Calculated properties

Crystal & Symmetry & Functional & Colour CIELAB (L*) & Colour CIELAB (a*) & Colour CIELAB (b*) & Colour CIELAB (C*) \\
\hline
Pt4AuIn & P21/m & DFT (r2SCAN) & 83 & 1 & 4 & 5 \\